Computed values

- α-cristobalite SiO2(101) with 4.9 single silanols per nm², band of the symmetric Si-C stretch of CH3 bonded to Si (mixed with the symmetric Si-O stretch of O bonded to two Si; one mode per cell) at the reacting site before the step O-SiMe3* + AlMe2(OiPr) → O-AlMe(OiPr)* + SiMe4 (earlier: SiMe3(NMe2) binds at O-H and loses NMe2 as HNMe2), 1.6 nm² cell: r2SCAN+rVV10 (remark: such values missed their lab check in r2SCAN+rVV10; less sure, as it couples to atoms that were held) harmonic wavenumber 600 cm^-1, harmonic frequency of the deuterated isotopologue (D replacing H) 545 cm^-1